First-principles data

Task: estimate the DFT-PBEsol result for the In_{Li}^{0} defect in InLiO (space group P4/mmm) (-1.5% biaxial strain in the (001) plane of the ordered structure, 24-atom supercell).
Answer: near-Fermi-level density of states (DOS, window half-width ≈ 0.4 eV) 0.153 states/eV per atom

Task: estimate the DFT-PBEsol result for a (100) slab of Pb2SnSe3 (space group Immm) (8.5 Å slab).
Answer: electron affinity 3.71 eV